Within r2SCAN+rVV10, Zr$_{2}$SnB (space group P6$_{3}$/mmc) is found to have a spin polarization of the current (negative for minority spin) of 0.0 %, an rms Fermi velocity of 6.61 10⁵ m/s, a lowest Drude plasma frequency in any crystal direction of 1.91 eV, a resistivity–mean free path product of 21.4 10⁻¹⁶ Ω m², a best-axis ρλ product of 15.6 10⁻¹⁶ Ω m² and a ρ$_{0λ}$ along the worst transport axis of 81.6 10⁻¹⁶ Ω m².

Within DFT (PBEsol), Y$_{5}$Ge$_{3}$ (space group P6$_{3}$/mcm) is found to have a spin polarization of the current (negative for minority spin) of 0.0 %.

Y$_{5}$In$_{3}$ (space group P6$_{3}$/mcm) was studied in DFT (r2SCAN), where its spin polarization of the current (negative for minority spin) equals 0.0 %, its lowest Drude plasma frequency in any crystal direction equals 1.62 eV, its largest principal plasma frequency equals 1.67 eV, its resistivity–mean free path product equals 32.9 10⁻¹⁶ Ω m², its best-axis ρλ product equals 30.3 10⁻¹⁶ Ω m² and its ρ$_{0λ}$ along the worst transport axis equals 34.4 10⁻¹⁶ Ω m².

Within r2SCAN+rVV10, ThBC (space group Cmcm) is found to have a spin polarization of the current (negative for minority spin) of 0.0 %, an rms Fermi velocity of 4.13 10⁵ m/s, a lowest Drude plasma frequency in any crystal direction of 3.21 eV, a resistivity–mean free path product of 13.3 10⁻¹⁶ Ω m², a best-axis ρλ product of 9.9 10⁻¹⁶ Ω m² and a ρ$_{0λ}$ along the worst transport axis of 17.7 10⁻¹⁶ Ω m².